DFT results

Within r2SCAN, La2GaAlO6 (R-3) (remark: without LO-TO splitting) is found to have a maximum zone-center phonon frequency (no LO-TO splitting) of 743 cm-1.
ordered Mg0.75Cd0.25S (P-43m) was studied in r2SCAN+rVV10 (remark: without LO-TO splitting), where its maximum zone-center phonon frequency (no LO-TO splitting) equals 349 cm-1.
Tl2CdSnS4 (I-42m) was studied in r2SCAN+rVV10 (remark: without LO-TO splitting), where its maximum zone-center phonon frequency (no LO-TO splitting) equals 352 cm-1.
Within r2SCAN, La3GaO6 (Cmc21) (remark: without LO-TO splitting) is found to have a maximum zone-center phonon frequency (no LO-TO splitting) of 641 cm-1.